We ran r2SCAN on CoTc2V2Ti (P-3m1, #164) and found that its compression modulus is 228 GPa.
When MoTaO5(11-2) surface (C2/c, #15) is calculated with r²SCAN+U, the γ_surf is 0.66 J/m2.
When Ti6Sr2N9 (P-31m, #162) is calculated with r2SCAN, the atomic volume is 11.8 Å³ per atom.
We ran r²SCAN+U on NbTiMgCuO6 (R-3, #148) and found that its total magnetic moment per atom is 0.00 μ_B/atom.